First-principles data

Q: What does DFT (r2SCAN) give for interstitial Si near the interface of SiO2 on Si(001) (model 3) (1.0 Å into the amorphous SiO2 from interface 1, bonded to 3 O at charge +2, bonded to 1 H + 3 Si at charge 0, Fermi level at the VBM of Si, against Si) (remark: one site in one model; not checked against measurements)?
A: The defect formation energy in charge state +2 is 3.05 eV.

Q: What does optB88-vdW//rev-vdW-DF2 give for Al(CH3CH(CH2)CH3) adsorbed on Al/Cu-terminated θ-CuAl2(101) (remark: the same calculation in rev-vdW-DF2 missed its lab check)?
A: The reaction energy of formation from solid aluminum, gaseous CH4 and gaseous H2 is 1.92 eV.

Task: estimate the hybrid DFT (HSE06) result for F interstitial in 1:4:1 (In:Ga:Zn) amorphous In-Ga-Zn oxide (site where it relaxes to a fluoride ion in charge state -1, F coordinated to two Ga atoms at 1.84 and 2.19 Å, EF at the CBM, relative to ½F2) (remark: a learned potential made the glass; not checked against measurements; one site in one model; includes a lasting rearrangement of the glass).
Answer: formation energy in charge state -1 -3.26 eV

Q: What does DFT (r2SCAN) give for interstitial C near the interface of SiO2 on 4H-SiC(1-100) (1.0 Å into the amorphous SiO2 from interface 2, bonded to 1 C + 3 Si at charge +2, bonded to 1 C + 2 Si at charge -2, Fermi level at the VBM of 4H-SiC, against graphite) (remark: one site in one model; not checked against measurements)?
A: The defect formation energy in charge state +1 is 1.40 eV and the defect formation energy in charge state -1 is 4.56 eV.

Q: What does DFT (r2SCAN) give for vacant Ga site near the interface of pseudomorphic Al0.5Ga0.5N on GaN(0001) (4.2 Å into the GaN from interface 2, the N face, (000-1), of GaN against Al0.5Ga0.5N, at a site bonded to 4 N, Fermi level at the VBM of GaN, against α-Ga) (remark: one site in one model; a broken-symmetry spin state; not checked against measurements)?
A: The defect formation energy in charge state +1 is 7.40 eV.

Q: What does DFT (r2SCAN) give for V_In near the interface of coherently strained In0.5Ga0.5As on InP(001) (2.2 Å into the In0.5Ga0.5As from interface 1, at a site bonded to 4 As, Fermi level at the VBM of In0.5Ga0.5As, against tetragonal In) (remark: one site in one model; a broken-symmetry spin state; not checked against measurements)?
A: The defect formation energy in charge state -1 is 3.55 eV.

Task: estimate the rev-vdW-DF2 result for CH2 adsorbed on Si-terminated MnP-type RhSi(011) (axes b < a < c) precovered with 8.8 CH3 per nm² (1.58 nm² cell) (remark: this method missed its lab check on clean surfaces; the layer has a lower arrangement that the search missed; the search may have missed a lower arrangement of the layer).
Answer: formation energy ΔEf with respect to gaseous CH4 and H2 1.58 eV

Task: estimate the RPBE//rev-vdW-DF2 result for adsorbed SiH3 on Si-terminated Mo3Si(110) carrying 4.4 pre-adsorbed Cl per nm² (in-plane cell area 1.35 nm²) (remark: the same calculation in rev-vdW-DF2 missed its lab check on clean surfaces).
Answer: formation energy ΔEf with respect to gaseous SiH4 and H2 -0.79 eV and change in adsorption energy relative to the clean surface (positive = weaker binding) -0.11 eV

Task: estimate the hybrid DFT (HSE06) result for vacant Ga site near the interface of pseudomorphic Al0.25Ga0.75N on GaN(0001) (3.5 Å into the Al0.25Ga0.75N from interface 2, the N face, (000-1), of GaN against Al0.25Ga0.75N, at a site bonded to 4 N, Fermi level at the VBM of GaN, against α-Ga) (remark: one site in one model; a hybrid's energy for a metal is a doubtful reference; not checked against measurements).
Answer: defect formation energy in charge state 0 7.85 eV, defect formation energy in charge state -1 9.20 eV, defect formation energy in charge state -2 10.90 eV and defect formation energy in charge state -3 13.01 eV

Task: estimate the hybrid DFT (HSE06) result for oxygen vacancy in 1:1:1 amorphous In-Ga-Sn oxide (In:Ga:Sn cation ratio) (mean over sites, EF = Ec, versus ½O2) (remark: a learned potential made the glass; not checked against measurements).
Answer: formation energy in charge state +2 2.32 eV

Q: What does hybrid DFT (HSE06) give for zirconium substituting for aluminum near the interface of amorphous ZrO2 on amorphous Al2O3 (5.0 Å into the amorphous Al2O3 from interface 1, at a site bonded to 5 O, Fermi level at the VBM of amorphous ZrO2, against hcp Zr and fcc Al) (remark: one site in one model; a hybrid's energy for a metal is a doubtful reference; not checked against measurements)?
A: The defect formation energy in charge state +1 is -4.60 eV.

Q: What does HSE06 (relaxed in HSE06) give for interstitial Cl in amorphous InGaZnO4 (at a site where it rests at charge -1 as a chloride ion, with Cl bonded to Zn at 2.63 Å, In at 2.69 Å, Zn at 2.81 Å, In at 2.96 Å, Fermi level at the conduction band minimum, against ½Cl2) (remark: a learned potential made the glass; not checked against measurements; one site in one model)?
A: The formation energy in charge state -1 is -0.82 eV.